Within DFT-HSE06, an O vacancy with 2 N in place of 2 O beside it near the interface of amorphous Al2O3 on β-Ga2O3(-201) (1.1 Å into the a-Al2O3 from interface 1) (remark: one site in one model; this method missed its lab check) is found to have a one third of the trace of the 27Al hyperfine tensor A, atom with the most spin, charge state -1 of 624.6 MHz.
Within r2SCAN molecular dynamics, the recoil ejection of Ga from the surface of GaN(0001), with three Cl for every four top Ga atoms (kick along the outward normal to the Ga atom, which has 3 Ga-N and 2 Ga-Cl bonds to the surface and lies 2.12 Å below the highest atom, 1.05 nm² cell at 0 K, one trajectory after a recoil of 7.093 eV, the departing fragment being the kicked atoms with any ligands that hung on them, less any that have broken away) (remark: may be off, as the trajectory didn't conserve energy well) is found to have a retarding force on the leaving fragment at 13.47 fs of 4.15 eV/Å, a retarding force on the leaving fragment at 25.66 fs of 5.91 eV/Å, a retarding force on the leaving fragment at 48.11 fs of 2.71 eV/Å, a retarding force on the leaving fragment at 81.8 fs of 0.08 eV/Å, a retarding force on the leaving fragment at 123.9 fs of 1.84 eV/Å and a retarding force on the leaving fragment at 180.04 fs of -0.71 eV/Å.
Within ωB97M-V/SMD//B3LYP-D4, the Si-N hydrolysis reaction, assisted by H2PO4⁻, in aqueous etching of silicon nitride (modeled as a SiF3-N(SiH3)2 cluster) (3 extra explicit H2O, [etchant] = 1 M, associative pathway) (remark: this method missed its lab check; another of the molecules may react from a side branch more easily; another path, with a much lower barrier, may be taken instead; ωB97M-V's Si-N barriers are far below those from measured etch rates) is found to have a gas-phase electronic energy term in the Gibbs free energy barrier ΔG‡ at 25 °C of 40.2 kJ/mol, a continuum solvation contribution to the Gibbs energy of activation at 25 °C of -1.1 kJ/mol, a ZPE contribution to ΔG‡ at 25 °C of -2.7 kJ/mol, a thermal enthalpy component of the free energy barrier at 25 °C of -4.0 kJ/mol and a −TΔS contribution to ΔG‡ at 25 °C of 9.3 kJ/mol.
Within RPBE//r2SCAN+rVV10, the reaction PH3(g) → PH2* + H* (dissociative adsorption; PH2 goes to the Al atom and H to the N atom) at two bonded surface atoms (bare Al and bare N) on adsorbate-free AlN(10-10) (1.23 nm² supercell) (remark: r2SCAN+rVV10 missed its lab check on barriers) is found to have an E_act (adsorbed reactants → TS) of 0.83 eV, a transition state energy E_TS referenced to the non-interacting reactants of 0.25 eV and an E_a,rev of 2.08 eV.
An O atom (bonded to 2 In and 1 Ga; 3.97 Å from the defect) at an O vacancy (charge +2; the missing O was bonded to 1 In and 2 Ga; nearest metals Ga at 2.1 Å, In at 2.1 Å, Ga at 2.2 Å, Ga at 2.6 Å and Ga at 3.4 Å) in a-In-Ga-O (cation ratio In:Ga = 1:2) was studied in LAK on r2SCAN geometries (remark: such values missed their lab check; a learned potential made the glass), where its ¹⁷O quadrupolar coupling constant C_Q equals 4.94 MHz.
Within rev-vdW-DF2, acac* → CH3C(O)CHC(CH2)O* + H* on Al/Ru-terminated RuAl(110) (acac: acetylacetonate) (remark: not checked against measurements) is found to have a reaction energy with each species adsorbed separately of -0.18 eV.
Within PBEsol with a finer k-mesh on r2SCAN+rVV10 geometries, a shorted capacitor of tetragonal (P4mm) KNbO3 (001) between V(001) electrodes (17 cation planes thick, ending in KO, bcc V strained to fit the film, started as one domain, polarity named as it started) (remark: the same calculation in HSE06 missed its lab check; the electrode is strained by up to 5.8%; the film split into two opposed domains, so its polarization and field are only means; sensitive to the k-mesh; carriers spilled into the film in r2SCAN+rVV10, so barriers and fields reflect a pinned band edge, not the interface; rough, as the potential in the film isn't linear) is found to have an electron barrier Φ_e at the interface with negative bound polarization charge of -0.39 eV, a Φ_n (P pointing toward the interface) of -0.46 eV, a hole barrier height for polarization directed away from the interface of 1.91 eV and a depth of the valence-band maximum below the electrode Fermi level (P toward the interface) of 1.97 eV.
Within RPBE//r2SCAN+rVV10, the reaction CoCp2 → Co(C5H5)* + C5H5* (dissociative adsorption) on bare TiN(100) (1.16 nm² cell) (remark: r2SCAN+rVV10 missed its lab check on barriers; its electronic state is in doubt) is found to have a kinetic barrier, largest minimum-to-TS energy rise of 1.12 eV, a relative energy of the transition state (zero = separated reactants) of 1.40 eV, a reverse activation energy, taken as the largest rise from a minimum to a saddle point of 1.30 eV and an energetic span of the reaction path (largest rise from any state to a later one) of 1.40 eV.